{"formula": "5-layer stack of WSe2 in AbA BcB CaC AcA CbC stacking", "case": "stacking listed bottom to top, anions in uppercase", "xc": "HSE06-D3(BJ) on r2SCAN+rVV10 geometries", "remark": "not checked against measurements", "electrostatic potential step Δφ across the slab (vacuum above minus below) [mV]": -136.3, "out-of-plane polarization P_2D (positive upward) [pC/m]": -1.207}
{"formula": "monolayer SnSe2 on monolayer GaSe (parallel, AbbA CaB stacking)", "case": "stacking order: bottom → top, anions: uppercase, in-plane lattices: strained to match", "xc": "optB86b-vdW", "remark": "not checked against measurements", "electrostatic potential step Δφ across the slab (vacuum above minus below) [mV]": -22.1, "interlayer shear phonon frequency with the layers treated as rigid [cm^-1]": 13.6, "layer-breathing phonon frequency with the layers treated as rigid [cm^-1]": 24.7}
{"formula": "a 5-layer stack of MoS2 in AbA BcB AbA CaC AcA stacking", "case": "sites lettered from the bottom, anions in capitals", "xc": "HSE06-D3(BJ) on r2SCAN+rVV10 geometries", "remark": "not checked against measurements", "electrostatic potential step Δφ across the slab (vacuum above minus below) [mV]": 52.8, "out-of-plane polarization P_2D (positive upward) [pC/m]": 0.468}
{"formula": "an antiparallel bilayer of SnSe2 in AbC AcB stacking", "case": "at +2% biaxial strain, sites lettered from the bottom, anions in capitals", "xc": "HSE06-D3(BJ) on r2SCAN+rVV10 geometries", "remark": "not checked against measurements", "electrostatic potential step Δφ across the slab (vacuum above minus below) [mV]": 21.2}